Calculated properties

* CuAu-ordered AgInSe2: r2SCAN+rVV10 density ρ 5.74 g/cm3, energy above the lowest-energy combination of other phases 12 meV per atom, E_coh per atom 3.29 eV per atom; vs lab value: AgInSe2 (I-42d): cohesive energy = 3.122 eV per atom (heat of atomization); AgInSe2 (chalcopyrite, I-42d): density = 5.81 g/cm³ (X-ray)
* orthorhombic Co2H [Pbcn]: r2SCAN maximum local magnetic moment 1.68 μ_B, magnetic polarization J 1.65 T, abs(P(EF)) 65 %, energy change from FM to the most stable non-FM ordering 146 meV per magnetic atom